At the HSE06 on r²SCAN geometries level, an O atom (bonded to 1 In and 3 Zn; to 2 In and 2 Zn without the defect; 2.50 Å from the defect) at an O vacancy holding two H (charge 0; as two H on metals; the missing O was bonded to 1 In and 2 Ga; nearest metals Ga at 2.0 Å, Ga at 2.0 Å, In at 2.4 Å, Zn at 2.9 Å and Zn at 3.0 Å) in amorphous-phase InGaZnO4 (remark: such values missed their lab check; a learned potential made the glass) shows a nuclear quadrupole coupling constant C_Q of ¹⁷O of 2.71 MHz.